Simulation summary

Within DFT-LDA, Au substituting for K in KLaO2 (P63/mmc) (1 in 8) (remark: doubtful: it includes the strain energy of another functional's geometry) is found to have a substitution energy of 3.02 eV.
Substitutional cadmium on the sodium site in Na2RuF6 (#162) (sublattice concentration 1/6) was studied in r2SCAN meta-GGA (remark: doubtful: the reference from which the result counts may be unsound), where its substitution energy equals 1.46 eV.